DFT results

r2SCAN predicts that Co at the Σ9 (114)[1-10] symmetric tilt grain boundary in fcc Rh (one solute atom per 1.23 nm²) (remark: this method missed its lab check) has an energy change on moving the solute from a substitutional site in bulk Rh to the most stable segregation site of -0.19 eV.